| crystal | space group | case | functional | remark | result | experiment |
|---|---|---|---|---|---|---|
| W4S5Se3 | Pm | Pm order with 35% unlike pairs | PBE+D3(BJ) | - | formation energy -0.79 eV per atom | - |
| portlandite CaH2O2 | - | - | hybrid DFT (HSE06) | - | computed smallest direct gap 5.940 eV | - |
| Hf3ZrN4 | Cmmm | +2% biaxial strain in the (001) plane | DFT-PBE | - | longest distance from N to its first shell of neighbours 2.359 Å; strain normal to the (001) plane -1.350 % | - |
| wurtzite AlAs | P63mc | -3% biaxial strain in the (0001) plane | PBE0 | - | computed band gap 2.82 eV | unstrained AlAs (F-43m): band gap = 2.16 eV (298 K) |
| Mg3Pb3S4Se2 | Cm | - | SevenNet-l3i5 (machine-learned potential) | - | bulk modulus 48 GPa | - |
| MoReS4 | Pm | +1% uniaxial strain along [100] | DFT (LDA) | - | density of states within about 0.2 eV of the Fermi level 0.432 states/eV per atom; energy relative to the unstrained cell 0.657 meV/atom; uniaxial stress, positive in tension 1.471 GPa | - |
| RuCo | Pm-3m | - | RPBE | doubtful: it includes the strain energy of another functional's geometry | formation energy 0.36 eV per atom | - |
| TiNiGe2 | Pmn21 | -1.5% biaxial strain in the (001) plane | DFT-PBEsol | - | volume 14.0 Å³ per atom | - |